one V atom on free-standing monolayer 1H-MoS2 with two neighbouring S vacancies in the upper face (where it lands from below) was studied in r2SCAN+rVV10, where its Bader charge on the V atom equals 1.17 e, its Hirshfeld spin moment of V equals 2.92 μ_B, its total spin magnetic moment equals 5 μ_B, its shortest V–S interatomic distance equals 2.34 Å and its shortest V–Mo interatomic distance equals 3.01 Å. V on Si's site at the coherent twin boundary on (111) in SiC [F-43m] (a rotation twin, charge +1) was studied in DFT (r2SCAN), where its vanadium Bader net charge at the nearest site to the fault plane equals 1.70 e, its nearest-neighbor distance of V on the site nearest the fault plane equals 1.906 Å, its net atomic charge of V from Bader analysis, far from the fault equals 1.70 e and its shortest bond length of V in the bulk-like region away from the fault equals 1.92 Å. V on Cu's site at the extrinsic stacking fault on (111) in Cu [Fm-3m] was studied in DFT (r2SCAN), where its vanadium Bader net charge at the nearest site to the fault plane equals 1.02 e, its nearest-neighbor distance of V on the site nearest the fault plane equals 2.556 Å, its net atomic charge of V from Bader analysis, far from the fault equals 1.02 e, its shortest bond length of V in the bulk-like region away from the fault equals 2.556 Å and its relaxation volume at a bulk-like site far from the fault plane equals 3.9 Å³. Within DFT (r2SCAN), amorphous Ta4N5 with one added V atom (initial guess: largest voids, structure relaxed, mean across sites) (remark: a learned potential made the glass) is found to have a QB(V), relaxed site of 1.36 e, a Bader volume of V at rest of 9.8 Å³, a magnetic moment of V at its equilibrium site of 1.20 μ_B and a distance from V to its nearest neighbor at rest of 1.98 Å. Within DFT (r2SCAN), V on Rh's site at the antiphase boundary on (110) in RhAl [Pm-3m] (with a shift of 1/2[1-11], after sliding sideways from the ideal structure) is found to have a vanadium Bader net charge at the nearest site to the fault plane of 0.50 e, a nearest-neighbor distance of V on the site nearest the fault plane of 2.626 Å, a net atomic charge of V from Bader analysis, far from the fault of 0.32 e, a shortest bond length of V in the bulk-like region away from the fault of 2.614 Å and a relaxation volume at a bulk-like site far from the fault plane of 2.6 Å³. Within r2SCAN+rVV10, single V atom on freestanding 1H-WS2 monolayer with two adjacent S vacancies in the top S layer (where the adatom comes to rest after approaching the upper face) is found to have a Bader charge on the V atom of 0.89 e, a Hirshfeld spin moment of V of 1.38 μ_B, a total spin magnetic moment of 1 μ_B, a shortest V–W interatomic distance of 2.53 Å and a shortest V–S interatomic distance of 2.69 Å. V solute atom at an Rh lattice site, coherent TB on (111), in Rh [No. 225] was studied in DFT (r2SCAN), where its vanadium Bader net charge at the nearest site to the fault plane equals 1.29 e, its nearest-neighbor distance of V on the site nearest the fault plane equals 2.644 Å, its net atomic charge of V from Bader analysis, far from the fault equals 1.30 e, its shortest bond length of V in the bulk-like region away from the fault equals 2.65 Å and its relaxation volume at a bulk-like site far from the fault plane equals -1.0 Å³. Within DFT (r2SCAN), substitutional V on the Pt site at the (111) intrinsic stacking fault in Pt [No. 225] is found to have a vanadium Bader net charge at the nearest site to the fault plane of 1.48 e, a nearest-neighbor distance of V on the site nearest the fault plane of 2.729 Å, a net atomic charge of V from Bader analysis, far from the fault of 1.48 e, a shortest bond length of V in the bulk-like region away from the fault of 2.72 Å and a relaxation volume at a bulk-like site far from the fault plane of -2.5 Å³. Within DFT (r2SCAN), V on Ru's site at the antiphase boundary on (112) in RuAl [Pm-3m] (with a shift of 1/2[11-1], after sliding sideways from the ideal structure) is found to have a vanadium Bader net charge at the nearest site to the fault plane of 0.84 e, a nearest-neighbor distance of V on the site nearest the fault plane of 2.374 Å, a net atomic charge of V from Bader analysis, far from the fault of 0.80 e, a shortest bond length of V in the bulk-like region away from the fault of 2.542 Å and a relaxation volume at a bulk-like site far from the fault plane of 2.8 Å³. Within DFT (r2SCAN), V solute atom at an Ru lattice site, coherent TB on (10-11), in Ru [No. 194] is found to have a Q_Bader of V on the tighter site of the fault plane of 1.15 e, a first-neighbour distance of V at the tighter site in the fault plane of 2.468 Å, a net atomic charge of V from Bader analysis, far from the fault of 1.17 e, a shortest bond length of V in the bulk-like region away from the fault of 2.631 Å and a relaxation volume at a bulk-like site far from the fault plane of -0.3 Å³. Within DFT (r2SCAN), vanadium on an aluminum site at an antiphase domain boundary lying on (110) in AlIr [No. 221] (displacement vector 1/2[1-11], after lateral displacement from the ideal structure) is found to have a vanadium Bader net charge at the nearest site to the fault plane of 1.35 e, a nearest-neighbor distance of V on the site nearest the fault plane of 2.482 Å, a net atomic charge of V from Bader analysis, far from the fault of 1.22 e, a shortest bond length of V in the bulk-like region away from the fault of 2.621 Å and a relaxation volume at a bulk-like site far from the fault plane of 1.8 Å³. Within r2SCAN on r2SCAN+rVV10 geometries, a V atom (in Cl2OV; bonded to O and 2 Cl, and to O of the surface) of the adsorbed product of the step O-H* + VOCl3 → O-VOCl2* + HCl on α-cristobalite SiO2(101) surface with 4.9 single silanol groups per nm² (adsorbed at an areal density of 0.61/nm²) (remark: the product may have lower forms) is found to have an initial-state Bader charge of V (no core hole) of 2.07 e.